Simulation summary

According to B2GP-PLYP-D3(BJ)//ωB97X-D3(BJ), the gas-phase dissociative electron attachment e⁻ + TiCl(OMe) → TiCl + OCH3⁻ (remark: not checked against measurements) has a 0 K thermochemical threshold energy of 3.45 eV.
At the LAK on r2SCAN geometries level, an O atom (bonded to 2 Ga and 1 Zn; 3.77 Å from the defect) at interstitial H (charge +1; as a hydroxyl; nearest metals Zn at 2.5 Å, In at 2.6 Å, Zn at 2.6 Å, Ga at 2.7 Å and Zn at 2.9 Å) in InGaZnO₄ (amorphous, low density, 5.53 g/cm³) (remark: such values missed their lab check; a learned potential made the glass; the structure isn't a minimum in HSE06; includes a lasting rearrangement of the glass) shows a ¹⁷O quadrupolar coupling constant C_Q of 5.85 MHz.
At the r2SCAN ΔSCF on r2SCAN+rVV10 geometries level, an O atom (bonded to H and C) of intact adsorbed tBuCOOH on pristine copper (111) substrate (coverage 1.14 per nm²) (remark: not checked against measurements) shows a core-level O 1s binding-energy shift (relative to O bonded to H and C in gaseous tBuCOOH, after adding the adsorbate-free surface's work function) of -1.44 eV, an initial-state part of the O 1s shift (relative to O bonded to H and C in gaseous tBuCOOH, after adding the adsorbate-free surface's work function) of 1.27 eV and a final-state (screening) part of the O 1s shift (relative to O bonded to H and C in gaseous tBuCOOH, after adding the adsorbate-free surface's work function) of -2.71 eV.
According to r2SCAN on HSE06 geometries, the complex formed by oxygen incorporated on the nitrogen sublattice and the hydrogen interstitial in aluminum nitride (charge +1, spin 1/2, about Cs symmetry, nucleus: N with 4 Al at 1.87 to 1.90 Å, 2.33 Å from the atom with the most spin, mean of 2 alike) (remark: this charge is never the stable one) has a ¹⁴N NQCC of 0.22 MHz and a net unpaired spin inside the atomic Voronoi polyhedron of 0.063 electrons.